CH2OH on Ru(0001) was studied in rev-vdW-DF2, where its d_min(C–Ru), adsorbate C to surface Ru equals 2.15 Å, its d_min(H–Ru), adsorbate H to surface Ru equals 2.01 Å, its d_min(O–Ru), adsorbate O to surface Ru equals 2.24 Å, its longest carbon-hydrogen bond length in the adsorbate equals 1.15 Å, its length of the C–O bond in the adsorbed state equals 1.48 Å and its length of the O–H bond in the adsorbed state equals 0.98 Å. a Pca2_1 HfO2(001) ferroelectric capacitor with Si-terminated NiSi2(001) electrodes under short-circuit boundary conditions (8 cation planes in the film, lattice mismatch taken up by straining the CaF2-type NiSi2, sharp-interface monodomain model, polarization relative to the cubic fluorite parent) was studied in PBEsol with a finer k-mesh on r2SCAN+rVV10 geometries (remark: the same calculation in HSE06 missed its lab check; the electrode is strained by up to 6.7%; an electrode reconstructed), where its electron Schottky barrier height with polarization pointing away from the interface equals 1.52 eV, its electron SBH at the interface on the head side of the polarization vector equals 1.30 eV, its p-type SBH (polarization away from the interface) equals 2.83 eV and its p-type SBH (polarization into the interface) equals 3.06 eV. Within rev-vdW-DF2, CH4 adsorbed on Al-terminated Al3Ti(110) is found to have a ΔZPVE on adsorption of 0.02 eV, a Bader charge on the adsorbate (net) of -0.03 e, a ΔWF on adsorption, 1.4 nm² per adsorbate of -0.03 eV and a largest harmonic frequency of the adsorbed species of 3053 cm^-1. The Vac_Al defect in w-aluminum nitride (charge 0, spin 3/2, about C3v symmetry, nucleus: N with 3 Al at 1.86 to 1.88 Å, with the most spin, mean of 3 alike) was studied in HSE06 hybrid DFT, where its integrated p spin density inside the atomic PAW sphere equals 0.454 electrons.